Simulation summary

crystal, space group, method, result
Cl6 H1 Os1 Tl1, Cm, r²SCAN+rVV10, effective mass mn* for electrons 4° away from the a axis 5.7 m0; effective mass of electrons along the crystallographic b axis 8.6 m0; electron effective mass at 4° from the normal to the ab plane 43 m0
Br6 Ca1 Mn1 Tl2, R-3, r²SCAN+U+rVV10, net spin moment 0.00 μB per atom